{"compound": "Zn2SSe", "space_group": "No. 156", "system": "(11-20)-oriented surface, 5.8 Å thin film", "method": "HSE06@PBE", "theoretical band gap [eV]": 3.61}
{"compound": "Pt4Ir", "space_group": "No. 87", "system": "(001)-oriented surface, 7.9 Å thin film", "method": "MACE-MPA-0 (machine-learned potential)", "E_surf [J/m²]": 2.07}
{"compound": "Sn3TiS4Te3Se", "space_group": "No. 8", "method": "PET-OMAD-S (machine-learned potential)", "enthalpy of formation [eV atom⁻¹]": -0.47}
{"compound": "NaTiWO4", "space_group": "P3m1", "system": "sheet, 1 layer", "method": "PBE+D3(BJ)", "enthalpy of formation [eV atom⁻¹]": -2.06}
{"compound": "Al3Ag2", "system": "film with its surfaces parallel to the (001) planes, about 10 Å thick, orientation given in the ordered crystal's axes, with gallium in place of the outermost aluminum", "method": "DFT-PBE", "remark": "doubtful", "N(E) within ~0.2 eV of EF [states/eV per atom]": 0.440}
{"compound": "titanium dioxide", "space_group": "No. 180", "system": "(10-11)-oriented surface, 3.9 Å thin film", "measured": "TiO2 (rutile, P42/mnm): mean surface energy 2.2 J/m² (surface enthalpy)", "method": "DFT-PBEsol", "E_surf [J/m²]": 0.54}
{"compound": "emplectite BiCuS2", "system": "neutral Cu vacancy, supercell of 32 atoms", "method": "DFT-PBEsol", "average outward relaxation of the first-neighbor shell around the defect [Å]": -0.003, "maximum host-atom displacement [Å]": 0.109}
{"compound": "Al2GaN3", "space_group": "No. 156", "system": "(11-20)-oriented surface, 4.7 Å thin film", "method": "DFT-PBEsol", "E_surf [J/m²]": 2.35}